Calculated properties

LDA gives CdLi2SiS2Se2 in Cc, monoclinic (biaxial ε_∥ = +1.5%, (001) plane) a computed band gap of 1.62 eV.
HISS predicts that C28H16S2 in P21/c, monoclinic (under 1.5 GPa pressure) has a computed band gap of 2.59 eV.